a-Ga-Zn-O (cation ratio Ga:Zn = 1:1), Ga atom (bonded to 5 O at 1.81 to 2.07 Å), sample 4, generated by quenching, no defect introduced by r²SCAN (remark: such values missed their lab check; a learned potential made the glass) -> ⁷¹Ga NMR quadrupolar coupling parameter C_Q -17.2 MHz, η (EFG) 0.04
a-Ga-Zn-O (cation ratio Ga:Zn = 5:1), Ga atom (bonded to 5 O; 3.16 Å from the defect) at an O vacancy holding one H (charge -1; as H on metal; the missing O was bonded to 3 Ga; nearest metals Ga at 1.6 Å, Ga at 1.7 Å, Ga at 2.1 Å, Ga at 3.2 Å and Ga at 3.6 Å) by LAK on r2SCAN geometries (remark: such values missed their lab check; a learned potential made the glass; metals trap two of the electrons) -> ⁷¹Ga NMR quadrupolar coupling parameter C_Q 15.8 MHz
amorphous In-Ga oxide (In:Ga = 1:2), Ga atom (bonded to 4 O; 3.10 Å from the defect) at interstitial H (charge +1; as a hydroxyl; nearest metals Ga at 2.5 Å, In at 2.6 Å, Ga at 2.6 Å, In at 2.7 Å and In at 2.9 Å) by LAK on r2SCAN geometries (remark: such values missed their lab check; a learned potential made the glass) -> ⁷¹Ga NMR quadrupolar coupling parameter C_Q -22.1 MHz
amorphous multicomponent oxide with In, Ga and Zn cations in a mole ratio of 3:2:1, Ga atom (bonded to 4 O; to 5 O without the defect; 3.87 Å from the defect) at an O vacancy with one H 6.8 Å away (charge +1; as H on metal; the missing O was bonded to 2 In, 1 Ga and 1 Zn; the metals nearest to the vacant site are Zn at 1.9 Å, In at 1.9 Å, Ga at 2.3 Å, In at 2.5 Å and In at 3.4 Å) by r²SCAN (remark: such values missed their lab check; a learned potential made the glass; includes a lasting rearrangement of the glass) -> ⁷¹Ga NMR quadrupolar coupling parameter C_Q 20.1 MHz, η (EFG) 0.68
a-In-Ga-O (cation ratio In:Ga = 1:5), Ga atom (bonded to 4 O at 1.81 to 1.87 Å) (the lower in coupling of 2 such), sample 6, generated by quenching, no defect introduced by r²SCAN (remark: such values missed their lab check; a learned potential made the glass) -> ⁷¹Ga NMR quadrupolar coupling parameter C_Q -15.5 MHz, η (EFG) 0.75
amorphous multicomponent oxide with In, Ga and Zn cations in a mole ratio of 1:2:1, Ga atom (bonded to 5 O; 3.52 Å from the defect) at interstitial H (charge -1; as H on metal; nearest metals Zn at 1.6 Å, Zn at 1.8 Å, Zn at 2.9 Å, In at 3.3 Å and Ga at 3.5 Å) by HSE06 on r2SCAN geometries (remark: such values missed their lab check; a learned potential made the glass; usually not the lowest form at this charge; includes a lasting rearrangement of the glass) -> ⁷¹Ga NMR quadrupolar coupling parameter C_Q -17.0 MHz
amorphous multicomponent oxide with In, Ga and Zn cations in a mole ratio of 1:3:2, Ga atom (bonded to 4 O; 2.68 Å from the defect) at interstitial H (charge +1; as a hydroxyl; nearest metals Ga at 2.4 Å, In at 2.6 Å, Ga at 2.7 Å, Zn at 2.9 Å and Ga at 3.2 Å) by LAK on r2SCAN geometries (remark: such values missed their lab check; a learned potential made the glass) -> ⁷¹Ga NMR quadrupolar coupling parameter C_Q 13.1 MHz
amorphous Ga-Zn oxide (Ga:Zn = 2:1), Ga atom (bonded to 5 O; 2.77 Å from the defect) at interstitial H (charge -1; as a hydroxyl; nearest metals Ga at 2.5 Å, Zn at 2.5 Å, Zn at 2.5 Å, Zn at 2.6 Å and Ga at 2.7 Å) by r²SCAN (remark: such values missed their lab check; a learned potential made the glass; metals trap two of the electrons; includes a lasting rearrangement of the glass) -> ⁷¹Ga NMR quadrupolar coupling parameter C_Q -8.4 MHz, η (EFG) 0.21
amorphous In-Ga-Zn oxide (In:Ga:Zn = 5:1:6), Ga atom (bonded to 4 O at 1.82 to 1.97 Å), defect-free, quenched sample 6 by r²SCAN (remark: such values missed their lab check; a learned potential made the glass) -> ⁷¹Ga NMR quadrupolar coupling parameter C_Q 25.1 MHz, η (EFG) 0.49
amorphous Ga$_2$O$_3$ (a-Ga$_2$O$_3$), Ga atom (bonded to 4 O; 3.53 Å from the defect) at interstitial H (charge -1; as H on metal; nearest metals Ga at 1.5 Å, Ga at 2.5 Å, Ga at 2.8 Å, Ga at 3.2 Å and Ga at 3.4 Å) by LAK on r2SCAN geometries (remark: such values missed their lab check; a learned potential made the glass; usually not the lowest form at this charge) -> ⁷¹Ga NMR quadrupolar coupling parameter C_Q -17.0 MHz
a-Ga-Zn-O (cation ratio Ga:Zn = 1:2), Ga atom (bonded to 4 O at 1.79 to 1.88 Å), sample 3, generated by quenching, no defect introduced by HSE06 on r2SCAN geometries (remark: such values missed their lab check; a learned potential made the glass; the sign means little, as η is near 1) -> ⁷¹Ga NMR quadrupolar coupling parameter C_Q -15.2 MHz
amorphous multicomponent oxide with In, Ga and Zn cations in a mole ratio of 1:4:1, Ga atom (bonded to 4 O at 1.80 to 1.85 Å), sample 3, generated by quenching, no defect introduced by r²SCAN (remark: such values missed their lab check; a learned potential made the glass) -> ⁷¹Ga NMR quadrupolar coupling parameter C_Q -9.8 MHz, η (EFG) 0.88